First-principles data

crystal	symmetry	case	functional	remark	result
Zr5AgIn4	P4/mmm	(110) surface, 8.8 Å film	HSE06	doubtful: it includes the strain energy of another functional's geometry	surface energy 1.46 J/m2
YAu5	F-43m, cubic	-	r²SCAN	-	density of states within about 0.4 eV of the Fermi level 0.481 states/eV per atom
FePtNi2	P4/mmm, tetragonal	point defect V(Pt)^{×}, 32 atoms per supercell	BEEF-vdW	-	density of states within about 0.4 eV of the Fermi level 0.904 states/eV per atom; spin polarisation near the Fermi level -59.57 %; net spin moment of the cell 37.63 μB; largest spin moment on one atom 3.051 μB
TaMoCuAl8	Cm	neutral Mo-on-Al antisite (next to 7 Al, 3 Cu and 2 Mo), 33-atom cell	r²SCAN	-	mean outward shift of the defect site's first shell of neighbours -0.020 Å; largest shift of a host atom 0.121 Å
Ag2MnF6	C2/m, monoclinic	point defect O(F) (site 2 of 2), with 5.56% oxygen	PBEsol	-	net spin moment of the cell 8 μB; largest spin moment on one atom 2.533 μB
LaCoNiAs2	I-4m2, tetragonal	-	PBEsol	-	lattice constant a 4.058 Å; lattice constant c 10.12 Å; density 8.102 g/cm³; mean distance to the nearest neighbour 2.503 Å; shortest distance between two atoms 2.333 Å
V2SiN2S2	P-6m2, hexagonal	point defect Vac(S)^{×}, 28 atoms per supercell	PBEsol	-	computed gap between filled and empty levels 0.000 eV
Nb2Ru7Al5	P2/m, monoclinic	-	r²SCAN	doubtful: the average over energy may be far from the value at the Fermi level itself, and can even change the other way	density of states within about 0.4 eV of the Fermi level 0.472 states/eV per atom
CaPdF4	I4/mcm, tetragonal	-	WC	-	computed widest gap near the Fermi level 2.282 eV; computed gap between filled and empty levels 0.983 eV
barium bismuthate	R3, rhombohedral	point defect Ge(Bi) (site 2 of 2), 1 out of 8	r2SCAN+rVV10	-	computed widest gap near the Fermi level 1.147 eV; computed gap between filled and empty levels 0.519 eV
AgHg2AlSe4	I-42m	(100) surface, 6.0 Å film	PBEsol	-	ionization energy 5.89 eV
AgZnInSe3	Cm	-	r2SCAN0	-	computed widest gap near the Fermi level 1.899 eV; computed gap between filled and empty levels 1.899 eV
NaBaAgSnSe4 (1 0 0) surface	I-4, tetragonal	3.7 Å thick film	r²SCAN	-	ionization energy 6.01 eV
Zr6CN2 (10-10) surface	P-31m, trigonal	9.8 Å thick film	LDA	-	work function 3.27 eV
Ba2Ag2Zn4GaPb	C2, monoclinic	-	MS1	-	density of states within about 0.4 eV of the Fermi level 0.487 states/eV per atom
GeSi13	C2, monoclinic	point defect V(Si)^{×} (site 5 of 7), 56 atoms per supercell	GFN1-xTB (tight binding)	-	computed gap between filled and empty levels 0.000 eV